We ran LDA on zinc-blende boron nitride and found that its energy relative to the P63/mmc structure is -63.57 meV/atom.